formula	space group	case	method	remark	formation energy E<sub>f</sub> [eV]
A15 Zr<sub>3</sub>Au	-	neutral vacant Au site, Zr-rich limit, 32-atom supercell	PET-OMAD-S (machine-learned potential)	-	2.38
HfZrTi<sub>2</sub>Si<sub>8</sub>	Pmm2	neutral vacant Ti site (site 1 of 2), relative to the pure elements, supercell of 48 atoms	r2SCAN-L	doubtful: it includes the strain energy of another functional's geometry	2.79
ordered Sn<sub>0.1</sub>Ge<sub>0.2</sub>Si<sub>0.7</sub>	Imm2	neutral Si-on-Sn antisite, relative to the pure elements, supercell of 50 atoms	DFT-PBEsol	-	-0.41
Cd<sub>2</sub>OS	P3m1	neutral vacant Cd site (next to 1 O), relative to the pure elements, supercell of 36 atoms	DFT (r2SCAN)	-	3.76